Calculated properties

Formula & Functional & Remark & Result \\
\hline
Zr–Ti–B metallic glass (59 at.% Zr, 16 at.% Ti and 25 at.% B) & r2SCAN & a learned potential made the glass & density ρ 5.939 g/cm³; CN_avg 11.6; avg. bond length 2.918 Å; ΔE_form -0.153 eV per atom \\
Co–Fe–B metallic glass (53 at.% Co, 21 at.% Fe and 26 at.% B) & r2SCAN & a learned potential made the glass & density ρ 7.918 g/cm³; CN_avg 12.0; avg. bond length 2.388 Å; ΔE_form -0.00785 eV per atom \\
amorphous Co66Si19B15 & r2SCAN & a learned potential made the glass & density ρ 7.560 g/cm³; CN_avg 11.9; avg. bond length 2.422 Å; ΔE_form -0.109 eV per atom \\
a-Ge–As–Te (8 at.% Ge, 27 at.% As and 65 at.% Te) & a learned potential & - & density ρ 5.373 g/cm³; number density 29.69 atoms/nm³; ⟨CN⟩ 2.585 \\
a-Ge–As–Se (32 at.% Ge, 17 at.% As and 51 at.% Se) & r2SCAN+rVV10 & a learned potential made the glass & density ρ 4.534 g/cm³; elastic modulus (E) 23.1 GPa; CN_avg 2.78; avg. bond length 2.430 Å; ΔE_form -0.116 eV per atom \\
amorphous In56Sn19Zn19Ga6 oxide & r2SCAN+rVV10 & a learned potential made the glass & density ρ 6.570 g/cm³; elastic modulus (E) 102 GPa; mean cation coordination number 5.39; avg. bond length 2.103 Å; ΔE_form -1.75 eV per atom \\
a-AlSiSrOx (Al:Si:Sr = 52:40:8) & a learned potential & - & density ρ 2.731 g/cm³; number density 74.35 atoms/nm³; mean cation coordination number 4.384 \\
a-Zr-Al-O-N (cation ratio Zr:Al = 58:42, N/(N+O) = 0.06) & r2SCAN+rVV10 & a learned potential made the glass & density ρ 4.704 g/cm³; elastic modulus (E) 143 GPa; mean cation coordination number 5.62; avg. bond length 2.030 Å; ΔE_form -3.34 eV per atom \\
amorphous Al89Si11 oxynitride with 29% N & r2SCAN+rVV10 & a learned potential made the glass & density ρ 3.138 g/cm³; elastic modulus (E) 178 GPa; mean cation coordination number 4.35; avg. bond length 1.822 Å; ΔE_form -2.60 eV per atom \\
a-Ge–Si–Te–Se (21 at.% Ge, 9 at.% Si, 47.6 at.% Te and 22.4 at.% Se) & a learned potential & - & density ρ 4.656 g/cm³; number density 29.14 atoms/nm³; ⟨CN⟩ 2.646 \\
amorphous Fe50Ni29B21 & r2SCAN & a learned potential made the glass & density ρ 7.684 g/cm³; CN_avg 12.1; avg. bond length 2.432 Å; ΔE_form -0.0148 eV per atom \\
Co–Nb–Al–B metallic glass (65 at.% Co, 6 at.% Nb, 5 at.% Al and 24 at.% B) & r2SCAN & a learned potential made the glass & density ρ 7.913 g/cm³; CN_avg 12.1; avg. bond length 2.422 Å; ΔE_form -0.0542 eV per atom \\